PBE predicts that YScInN3 [I4mm] (under biaxial strain of -3% in the (100) plane, other dimensions fixed) has an average nearest-neighbor distance of 2.234 Å, a shortest In nearest-neighbour distance of 2.235 Å and a maximum first-shell bond length around indium of 2.438 Å.
LAK gives Pb3HfTi2O9 [Cm] a hole conductivity effective mass (directional harmonic mean) of 0.573 m₀.
LDA (VWN) gives Zr2TiSnS8 [P2/m] a near-Fermi-level density of states (DOS, window half-width ≈ 0.4 eV) of 0.153 states/eV per atom.
PBE predicts that In2V2O3S3 [C2] ((001) biaxial strain, ε = +0.8%) has a maximum first-shell bond length around oxygen of 2.146 Å and an out-of-plane strain normal to (001) of -0.660 %.
PBE gives LaScY2O6 [R3] a ΔHf of -3.49 eV atom⁻¹.
r²SCAN+rVV10 gives PbMg4SeTe4 [R3m] a conduction-band effective mass of 0.72 m₀.
PET-OMAD-S+D3(BJ) (machine-learned potential) predicts that CdHg2SeTe2 [P3m1] has a bulk elastic modulus of 49 GPa.
SevenNet-0+D3(BJ) (machine-learned potential) predicts that beta-InSe has a ΔHf of -0.50 eV atom⁻¹. Experiment gives InSe (phase not stated) a formation enthalpy of -28.2 kcal/mol, or -0.611 eV/atom (298 K, combustion calorimetry).
revTPSS gives rutile VO2 [P42/mnm] ((001) biaxial strain, ε = +2.4%) a near-Fermi-level density of states (DOS, window half-width ≈ 0.2 eV) of 0.513 states/eV per atom, a spin polarisation of the electronic states near the Fermi level of 99.24 % and a largest on-site spin moment of 1.074 Bohr magnetons.
Stillinger-Weber (force field) predicts that CdHgZn3Te5 [Cm] (under uniaxial strain of +2% in the [001] direction) has a cell volume per atom of 30.6 Å³ per atom.
r2SCAN gives CuBiTe2 [R-3m] a ΔHf of -0.06 eV atom⁻¹. Experiment gives CuBiTe2 (phase not stated) a formation enthalpy of -61.3 kJ/mol (298 K, EMF).
AM05 gives wurtzite MnO (FM) a near-Fermi-level density of states (DOS, window half-width ≈ 0.4 eV) of 0.199 states/eV per atom, a spin polarisation of the electronic states near the Fermi level of 18.22 % and a largest on-site spin moment of 3.929 Bohr magnetons. In experiments on MnO (Fm-3m), the ordered moment is 4.79 μB (for Mn).
vdW-DF-cx predicts that Si5C3Ge2 [Imm2] (P = 6 GPa) has a computed bandgap of 0.00 eV.
SevenNet-0 (machine-learned potential) predicts that SnCdTeSe [Cm] has a cell volume per atom of 29.1 Å³ per atom.
PET-OMat-S (machine-learned potential) gives MoRuN2 [P63/mmc] a cell volume per atom of 10.0 Å³ per atom.
HSE06@PBE gives In2GaAl3P2N4 [P1] (+2.4% biaxial strain in the (001) plane) a computed direct band gap of 1.985 eV.